DFT results

When Ir₂Pt₂GeSi₃ (Pm) (+1% biaxial strain in the (001) plane) is calculated with r2SCAN, the volume is 15.2 Å³/atom.

When SnPbGe₂ (Pmm2) is calculated with r2SCAN, the volume is 30.3 Å³/atom.